Calculated properties

Task: estimate the r2SCAN result for a Ga atom (bonded to 4 O; 2.58 Å from the defect) at an O vacancy holding two H (charge 0; as two H on metals; the missing O was bonded to 2 Ga and 1 Zn; nearest metals Ga at 1.8 Å, Ga at 2.4 Å, Zn at 2.6 Å, Ga at 3.0 Å and Ga at 3.6 Å) in amorphous In-Ga-Zn oxide (In:Ga:Zn = 1:4:1) (remark: such values missed their lab check; a learned potential made the glass; includes a lasting rearrangement of the glass).
Answer: quadrupole coupling C_Q of ⁷¹Ga 18.1 MHz and field-gradient asymmetry η 0.51

Task: estimate the LAK on r2SCAN geometries result for a Ga atom (bonded to 4 O; 3.61 Å from the defect) at interstitial H (charge -1; as H on metal; nearest metals Zn at 1.6 Å, Ga at 1.7 Å, Ga at 3.0 Å, Ga at 3.1 Å and Ga at 3.6 Å) in amorphous oxide of Ga and Zn in the atomic ratio 5:1 (remark: such values missed their lab check; a learned potential made the glass; usually not the lowest form at this charge).
Answer: quadrupole coupling C_Q of ⁷¹Ga -25.3 MHz

Q: What does r2SCAN give for a Ga atom (bonded to 4 O; 3.60 Å from the defect) at an O vacancy (charge 0; the missing O was bonded to 2 In and 2 Zn; nearest metals In at 1.5 Å, Zn at 1.8 Å, Zn at 2.2 Å, Ga at 3.0 Å and In at 3.1 Å) in non-crystalline In–Ga–Zn oxide with [In]:[Ga]:[Zn] = 1:1:4 (remark: such values missed their lab check; a learned potential made the glass)?
A: The quadrupole coupling C_Q of ⁷¹Ga is -26.0 MHz and the field-gradient asymmetry η is 0.42.

Q: What does HSE06 on r2SCAN geometries give for a Ga atom (bonded to 4 O; 2.32 Å from the defect) at interstitial H (charge -1; as H on metal; nearest metals Ga at 1.7 Å, In at 1.8 Å, Ga at 2.3 Å, In at 2.8 Å and Ga at 3.6 Å) in amorphous oxide of In and Ga in the atomic ratio 1:5 (remark: such values missed their lab check; a learned potential made the glass; usually not the lowest form at this charge)?
A: The quadrupole coupling C_Q of ⁷¹Ga is 23.9 MHz.

Task: estimate the LAK on r2SCAN geometries result for a Ga atom (bonded to 4 O at 1.83 to 1.88 Å) in amorphous oxide of Ga and Zn in the atomic ratio 2:1 (sample 6, generated by quenching, no defect introduced) (remark: such values missed their lab check; a learned potential made the glass).
Answer: quadrupole coupling C_Q of ⁷¹Ga -21.2 MHz

Task: estimate the HSE06 on r2SCAN geometries result for a Ga atom (bonded to 5 O; 2.48 Å from the defect) at an O vacancy (charge +2; the missing O was bonded to 3 Ga; nearest metals Ga at 2.2 Å, Ga at 2.5 Å, Ga at 2.5 Å, Ga at 3.0 Å and Ga at 3.6 Å) in amorphous Ga2O3 (remark: such values missed their lab check; a learned potential made the glass; the sign means little, as η is near 1).
Answer: quadrupole coupling C_Q of ⁷¹Ga 12.9 MHz

Q: What does r2SCAN give for a Ga atom (with a share of the trapped electrons; neighbours O at 1.83, 1.85 and 1.85 Å; nearest metal In at 2.79 Å; 1.63 Å from the defect) at an O vacancy with one H 4.3 Å away (charge -1; as H on metal; the missing O was bonded to 1 In and 2 Ga; the metals nearest to the vacant site are Ga at 1.6 Å, Ga at 1.7 Å, In at 1.8 Å, Ga at 2.7 Å and Ga at 4.2 Å) in amorphous In-Ga oxide (In:Ga = 1:1) (remark: such values missed their lab check; a learned potential made the glass; metals trap two of the electrons, and in HSE06 such forms are almost never as stable as charge +1; the sign means little, as η is near 1)?
A: The quadrupole coupling C_Q of ⁷¹Ga is 12.2 MHz and the field-gradient asymmetry η is 0.87.

Q: What does LAK on r2SCAN geometries give for a Ga atom (bonded to 4 O; 3.97 Å from the defect) at an O vacancy (charge 0; the missing O was bonded to 1 Ga and 3 Zn; nearest metals Ga at 1.4 Å, Zn at 1.7 Å, Zn at 1.7 Å, Zn at 2.3 Å and Zn at 3.3 Å) in amorphous In-Ga-Zn oxide (In:Ga:Zn = 1:1:2) (remark: such values missed their lab check; a learned potential made the glass; the sign means little, as η is near 1)?
A: The quadrupole coupling C_Q of ⁷¹Ga is 12.8 MHz.